Simulation summary

formula & symmetry & method & result \\
\hline
CaSiN2 & Pna21 & r2SCAN + spin-orbit coupling & spin splitting ΔEVB 0.00 meV; spin splitting of the conduction band 6 meV \\
ordered Cs₁.₅K₀.₅TeO₃ & P-3m1 & r2SCAN + spin-orbit coupling & spin splitting ΔEVB 0.00 meV; spin-splitting coefficient αVB 0.00 eV Å; spin splitting of the conduction band 0.00 meV; spin-splitting strength α in the conduction band 0.00 eV Å \\